First-principles data

formula	symmetry	theory	result
YMnGe2	Cmcm	r2SCAN	ρ 6.15 g/cc; signed distance to the hull of all other phases (positive above) 161 meV/atom; E_coh 4.24 eV/atom; electronic density of states at the Fermi level N(E_F) 0.51 per eV per atom
SrThCu2Ge2N2	P4mm	PBEsol	ρ 8.12 g/cc; electronic density of states at the Fermi level N(E_F) 0.21 per eV per atom
KZr2In3	I4/mmm	r2SCAN+rVV10	ρ 5.08 g/cc; signed distance to the hull of all other phases (positive above) 135 meV/atom; E_coh 3.71 eV/atom; electronic density of states at the Fermi level N(E_F) 0.91 per eV per atom
CsSiF5	R3m	r2SCAN+rVV10	ρ 3.17 g/cc; signed distance to the hull of all other phases (positive above) 40 meV/atom; E_coh 4.84 eV/atom
Be2Sn2AsP3	C2	r2SCAN	ρ 4.29 g/cc; signed distance to the hull of all other phases (positive above) 6 meV/atom; E_coh 3.67 eV/atom
SrRh2B2	Fddd	r2SCAN	ρ 6.93 g/cc; signed distance to the hull of all other phases (positive above) -39 meV/atom; E_coh 5.64 eV/atom; electronic density of states at the Fermi level N(E_F) 0.18 per eV per atom
K2BaHfW2O9	P3m1	r2SCAN	ρ 7.74 g/cc; signed distance to the hull of all other phases (positive above) 39 meV/atom; E_coh 6.19 eV/atom; electronic density of states at the Fermi level N(E_F) 0.27 per eV per atom
Be2SiC2	P-4m2	r2SCAN	ρ 2.69 g/cc; E_coh 5.50 eV/atom